DFT results

harmonic transition-state theory on RPBE//rev-vdW-DF2 gives the reaction Ir(Me-amd)(CO)2* → Ir(CO)2* + Me-amd* on Ir(111) precovered with 5.0 C2H5 per nm² (1.61 nm² cell, Me-amd: N,N'-dimethylacetamidinate) (remark: the barrier may be far too high, as the path may not begin at the reactant's lowest pose; the saddle has no imaginary mode on a rigid slab; the saddle is mainly another motion than the bond's breaking; may be too fast, as any rise to the separated fragments isn't counted; the reactant is unbound in this method, so this means little) a log10 kf(200 °C) in s⁻¹ of -13.1, a log10 kf(300 °C) in s⁻¹ of -8.9 and a log10 kf(400 °C) in s⁻¹ of -5.9. harmonic transition-state theory on RPBE//rev-vdW-DF2 predicts that the reaction Al(CH3)2Cl* → Al(CH3)Cl* + CH3* on Al-terminated γ-TiAl(110) precovered with 8.8 CH3 per nm² (1.37 nm² cell) (remark: the surface itself rearranges; the layer rearranges into a lower form than its reference; an adsorbed state may be short-lived; the layer has a lower arrangement that the search missed; the barrier may be too high, as the path starts above the reactants' lowest state; the saddle has no imaginary mode on a rigid slab; counts from the reactant's rearranged layer; the top may be too high, as its layer is in a higher form than the reactant's; the search may have missed a lower arrangement of the layer; may include a further rebuilding of the surface; the layer is metastable; DFT didn't follow the whole path; may be too fast, as any rise to the separated fragments isn't counted; the reactant is unbound in this method, so this means little) has a log10 kf(200 °C) in s⁻¹ of 6.6, a log10 kf(300 °C) in s⁻¹ of 7.6 and a log10 kf(400 °C) in s⁻¹ of 8.3. harmonic transition-state theory on RPBE//rev-vdW-DF2 gives the reaction Cu(dmap)2* → Cu(dmap)* + dmap* on Al/Cu-terminated θ-CuAl2(101) (dmap: 1-dimethylamino-2-propoxide) (remark: a bond is so stretched that an adsorbate may be little more than its pieces; it probably has a faster way to split) a log10 kf(200 °C) in s⁻¹ of 8.9, a log10 kf(300 °C) in s⁻¹ of 9.5 and a log10 kf(400 °C) in s⁻¹ of 9.9. harmonic transition-state theory on rev-vdW-DF2 gives the dissociation step *Si(CH3)3 → *Si(CH3)2 + *CH3 on the (0001) facet of Co (remark: this method missed its lab check on barriers) a log10 kf(200 °C) in s⁻¹ of 8.1, a log10 kf(300 °C) in s⁻¹ of 8.8, a log10 kf(400 °C) in s⁻¹ of 9.2 and a log10 kb (s⁻¹ per site, unit coverages) at 300 °C of 7.3. harmonic transition-state theory on r2SCAN+rVV10//rev-vdW-DF2 gives the reaction Ru(CO)4* → Ru(CO)3* + CO* on Ru/Si-terminated CsCl-type RuSi(110) precovered with 3.1 N(CH3)2 per nm² (0.97 nm² of surface per periodic cell) (remark: the same calculation in rev-vdW-DF2 missed its lab check on clean surfaces' barriers; the surface itself rearranges; may be too fast, as any rise to the separated fragments isn't counted) a log10 kf(200 °C) in s⁻¹ of 2.5, a log10 kf(300 °C) in s⁻¹ of 4.2, a log10 kf(400 °C) in s⁻¹ of 5.4 and a log10 of the unblocked reaction probability per gas-surface encounter at 300 °C (no blocking by the layer) of 0.0. harmonic transition-state theory on RPBE//rev-vdW-DF2 predicts that AlCl3* → AlCl2* + Cl* on the Al-terminated NiAl(100) surface has a log10 kf(200 °C) in s⁻¹ of 10.5, a log10 kf(300 °C) in s⁻¹ of 11.0, a log10 kf(400 °C) in s⁻¹ of 11.3, a log10 kb (s⁻¹ per site, unit coverages) at 300 °C of 10.1 and a log10 of the reactive sticking coefficient at 300 °C of 0.0. harmonic transition-state theory on RPBE//rev-vdW-DF2 predicts that the reaction Al(C2H5)(Cp)* → Al(Cp)* + C2H5* on Al/Rh-terminated RhAl(110) (remark: an adsorbate's ring lies on the surface, and has nearly left its metal) has a log10 kf(200 °C) in s⁻¹ of 5.1, a log10 kf(300 °C) in s⁻¹ of 6.6 and a log10 kf(400 °C) in s⁻¹ of 7.7. harmonic transition-state theory on optB88-vdW//rev-vdW-DF2 predicts that the reaction Al(CH3CH(CH2)CH3)2Cl* → Al(CH3CH(CH2)CH3)Cl* + CH3CH(CH2)CH3* on Al/Cu-terminated η2-CuAl(001) (axes b < c < a) (remark: the same calculation in rev-vdW-DF2 missed its lab check on barriers; no saddle was found on the path) has a log10 kf(200 °C) in s⁻¹ of 11.7, a log10 kf(300 °C) in s⁻¹ of 12.2, a log10 kf(400 °C) in s⁻¹ of 12.5, a log10 kb (s⁻¹ per site, unit coverages) at 300 °C of 10.4 and a log10 of the reactive sticking coefficient at 300 °C of 0.0. harmonic transition-state theory on optB88-vdW//rev-vdW-DF2 predicts that the reaction Sc(CH3NCH2)(N(CH3)2)* → Sc(N(CH3)2)* + CH3NCH2* on Sc/Si-terminated ScSi(010) (axes c < a < b) (remark: the same calculation in rev-vdW-DF2 missed its lab check on barriers) has a log10 kf(200 °C) in s⁻¹ of -8.4, a log10 kf(300 °C) in s⁻¹ of -4.6, a log10 kf(400 °C) in s⁻¹ of -1.9 and a log10 kb (s⁻¹ per site, unit coverages) at 300 °C of 9.5. harmonic transition-state theory on rev-vdW-DF2 gives bond cleavage in SiCl4* yielding SiCl3* and Cl* on the Co/Si-terminated (100) facet of CoSi decorated with Si adatoms at 13.7 nm⁻² (1.17 nm² of surface per periodic cell) (remark: this method missed its lab check on clean surfaces' barriers; the saddle is mainly another motion than the bond's breaking; may be too fast, as any rise to the separated fragments isn't counted) a log10 kf(200 °C) in s⁻¹ of 6.4, a log10 kf(300 °C) in s⁻¹ of 7.4, a log10 kf(400 °C) in s⁻¹ of 8.1 and a log10 of the reactive sticking coefficient at 300 °C of -4.8. harmonic transition-state theory on r2SCAN+rVV10//rev-vdW-DF2 predicts that the MoOCl4* + SiI3* → MoOCl3* + SiClI3* step on the (110) surface of Mo5Si3 with Si termination (remark: the same calculation in rev-vdW-DF2 missed its lab check on barriers; a much lower path may exist; the path's real top is probably higher; only an estimate, as no saddle converged) has a base-10 logarithm of the per-site forward rate constant in s⁻¹ at 200 °C and unit coverages of -13.5, a base-10 logarithm of the per-site forward rate constant in s⁻¹ at 300 °C and unit coverages of -8.7 and a base-10 logarithm of the per-site forward rate constant in s⁻¹ at 400 °C and unit coverages of -5.3. harmonic transition-state theory on RPBE//rev-vdW-DF2 predicts that the bond scission of adsorbed RhO2 that gives RhO* and O* on rhodium (100) has a log10 kf(200 °C) in s⁻¹ of 8.8, a log10 kf(300 °C) in s⁻¹ of 9.6, a log10 kf(400 °C) in s⁻¹ of 10.2 and a log10 kb (s⁻¹ per site, unit coverages) at 300 °C of 9.9. harmonic transition-state theory on optB88-vdW//rev-vdW-DF2 gives the reaction WH2Cp2* → WHCp2* + H* on W(110) (remark: the same calculation in rev-vdW-DF2 missed its lab check on barriers; an adsorbate's ring lies on the surface, and has nearly left its metal; it probably has a faster way to split) a log10 kf(200 °C) in s⁻¹ of 11.0, a log10 kf(300 °C) in s⁻¹ of 11.5, a log10 kf(400 °C) in s⁻¹ of 11.8 and a log10 kb (s⁻¹ per site, unit coverages) at 300 °C of 9.8. harmonic transition-state theory on optB88-vdW//rev-vdW-DF2 gives the reaction Ru(cyclo[C(C(CH3)2)CHCHC(CH3)CHCH])* → Ru* + cyclo[C(C(CH3)2)CHCHC(CH3)CHCH]* on Ru(10-11) (remark: the same calculation in rev-vdW-DF2 missed its lab check on barriers; an adsorbate's ring lies on the surface, and has nearly left its metal) a log10 kf(200 °C) in s⁻¹ of -0.6, a log10 kf(300 °C) in s⁻¹ of 1.6 and a log10 kf(400 °C) in s⁻¹ of 3.2. harmonic transition-state theory on RPBE//rev-vdW-DF2 predicts that the reaction Pt(MeCp)* + O* → Pt* + cyclo[C(CH3)(O)CHCHCHCH]* on Pt(111) (remark: the saddle is only one stage's, and another may be higher; the barrier may be too low, as DFT didn't follow the whole path; DFT didn't follow the whole path) has a base-10 logarithm of the per-site forward rate constant in s⁻¹ at 200 °C and unit coverages of -9.5, a base-10 logarithm of the per-site forward rate constant in s⁻¹ at 300 °C and unit coverages of -6.0, a base-10 logarithm of the per-site forward rate constant in s⁻¹ at 400 °C and unit coverages of -3.4 and a log10 kb (s⁻¹ per site, unit coverages) at 300 °C of 4.1. harmonic transition-state theory on optB88-vdW//rev-vdW-DF2 gives the reaction Ti(Cp)* → Ti(cyclo[CCHCHCHCH])* + H* on Si/Ti-terminated Ti5Si3(0001) (remark: the same calculation in rev-vdW-DF2 missed its lab check on barriers) a log10 kf(200 °C) in s⁻¹ of 4.6, a log10 kf(300 °C) in s⁻¹ of 6.0 and a log10 kf(400 °C) in s⁻¹ of 6.9.